Crystal, Space group, System, Method, Remark, Result, measured
HfZr3O8, I-42m, -, DFT (PBE), -, crystallographic density Dx 7.000 g/cc; mean nearest-neighbor separation 2.071 Å; unit cell dimension a 5.111 Å; lattice parameter c 21.07 Å, -
lithium metaarsenite, P4mm, -, r2SCAN meta-GGA, -, conduction-band effective mass 0.46 mₑ, -
YTi2S4I, P4/mmm, -, DFT-LDA, -, DOS near EF (about ±0.2 eV) 0.490 states/eV per atom, -
Na4BaCS, P-6m2, on the lattice of Na4SrCS, optB88-vdW, -, DOS near EF (about ±0.2 eV) 0.447 states/eV per atom, -
RbLiS, P6_3/mmc, -, r²SCANh, -, calculated minimum vertical band gap 3.659 eV, -
SrCaHf2O6, Amm2, -, rev-vdW-DF2, -, hole effective mass (harmonic mean over directions) 0.928 mₑ, -
In4GaAl3N8, P3m1, -, PET-OMAD-S (machine-learned potential), -, single-crystal elastic constant C44 58.01 GPa; Poisson's ratio νH in the Hill approximation 0.307; Vickers hardness (empirical model) 10.54 GPa; longitudinal acoustic velocity (polycrystalline average) 6.602 km/s; polycrystalline shear wave velocity 3.486 km/s; Debye temperature (elastic) 492.9 K, -
In2Al3P2As3, R3m, -, DFT (PBE), -, formation enthalpy -0.39 eV/atom, -
Fe2NiCu2, Immm, -, DFT (PBEsol), -, net magnetic moment μ 1.09 μB/atom, -
lutetium oxyiodide, P4/nmm, -, PBE+D3(BJ), without LO-TO splitting, maximum zone-center phonon frequency (no LO-TO splitting) 535 1/cm, -
NaBi, P4/mmm, at 0.5 GPa, revPBE, without LO-TO splitting, maximum zone-center phonon frequency (no LO-TO splitting) 153 1/cm, -
quartz-type germanium dioxide, -, -, AM05, -, calculated bandgap 3.41 eV, "band gap = 6.6 eV (hexagonal, quartz type)"
Cu4In3AlO8, P2/m, -, r2SCAN meta-GGA, -, mean atomic volume 12.8 Å^3/atom, -
Li2PbWO6, P4/m, on the lattice of Li2TiWO6, DFT (PBEsol), doubtful, hole effective mass (harmonic mean over directions) 1.333 mₑ, -
PdFe, C2/m, -, optB86b-vdW, -, DOS near EF (about ±0.2 eV) 0.670 states/eV per atom; average Fermi velocity 3.779 10⁵ m/s; spin polarization around the Fermi energy -60.35 %; maximum atom-resolved spin moment 2.832 μB, "PdFe (CuAuI type, P4/mmm): ordered moment = 2.85 μB (for Fe)"
quartz (silica), P3_221, -, DFT (PBEsol), doubtful: it includes the strain energy of another functional's geometry, formation enthalpy -2.89 eV/atom, "formation enthalpy = -910.7 kJ/mol (c II, 298.15 K, crystalline form stable below 848 K)"
TlAlPAs, P3m1, -, PBE+D3(BJ), -, calculated bandgap 0.00 eV, -
YGaN2, P3m1, -, r²SCAN+rVV10, doubtful, hole effective mass (harmonic mean over directions) 3.193 mₑ, -
SnSi3O8, P3m1, -, rigid-ion Morse (force field), -, min. optical phonon freq. at Γ (imag. as negative) -170.4 1/cm, -
Ga2B2AsSb3, Pm, -, MACE-MPA-0 (machine-learned potential), -, mean atomic volume 22.3 Å^3/atom, -
Fe7Co, Cmmm, -, MEAM (force field), without LO-TO splitting, maximum zone-center phonon frequency (no LO-TO splitting) 298 1/cm, -
GaInNAs, R3m, -, PBE+rVV10L, -, DOS near EF (about ±0.2 eV) 0.240 states/eV per atom; average Fermi velocity 8.533 10⁵ m/s, -
Mg3ZnO4, R-3m, -, DFT (PBEsol), -, crystallographic density Dx 4.449 g/cc; mean nearest-neighbor separation 2.106 Å; unit cell dimension a 2.992 Å; lattice parameter c 29.22 Å; shortest Zn–X distance (X any atom) 2.137 Å, -
Ag5CuSn2, Pmm2, "-3% biaxial strain in the (010) plane, other dimensions held", DFT (PBE), -, calculated bandgap 0.00 eV, -